Within PBEsol ΔSCF on r2SCAN+rVV10 geometries, a surface Si atom (bonded to H and 3 Si; 0.3 Å below the adsorbate-free surface's top heavy atom) beside reacted SiH3(NiPr2) (split into C6H16NSi (on Si) and H (on Si)) on clean Si(100)-p(2×2) surface with asymmetric dimers (areal coverage of 0.85 per square nanometer) (remark: its lab check passed, but had no case like this; other products may be lower) is found to have a Si 2p3/2 binding energy (referenced to the vacuum level of the adsorbate-free surface, calibrated to one measured line) of 104.31 eV and a XPS chemical shift of Si 2p3/2 from the substrate component of -0.03 eV. Within PBEsol ΔSCF on r2SCAN+rVV10 geometries, a Si atom (in C3H9Si; bonded to 3 C, and to N of the surface) of reacted SiHMe3 (split into C3H9Si (on N) and H (on Si)) on a-Si3N4 with 4.3 NH2/nm² and 4.3 NH/nm² (areal coverage of 0.86 per square nanometer) (remark: its lab check passed, but had no case like this; one small patch, and a learned potential made the glass; the surface is metastable, as it has a lower form; other products may be lower) is found to have a Si 2p3/2 binding energy (referenced to the vacuum level of the adsorbate-free surface, calibrated to one measured line) of 104.70 eV and a XPS chemical shift of Si 2p3/2 from the substrate component of -0.41 eV. Within PBEsol ΔSCF on r2SCAN+rVV10 geometries, a Si atom (bonded to H and N, and to 2 Ni of the surface) of intact adsorbed SiH3(NiPr2) on bare NiAl(110) (coverage 1.08 per nm²) (remark: its lab check passed, but had no case like this; partly dissociated, with a bond stretched by over 18%) is found to have a Si 2p3/2 core-level binding energy relative to EF (calibrated against one experimental peak) of 100.45 eV. Within PBEsol ΔSCF on r2SCAN+rVV10 geometries, a Si atom (in Cl2HSi; bonded to H and 2 Cl, and to O of the surface) of reacted SiHCl3 (split into Cl2HSi (on O and Zr) and Cl (on Zr)) on clean monoclinic ZrO2(-111) surface (areal coverage of 0.75 per square nanometer) (remark: its lab check passed, but had no case like this; other products may be lower) is found to have a Si 2p3/2 binding energy (referenced to the vacuum level of the adsorbate-free surface, calibrated to one measured line) of 108.00 eV.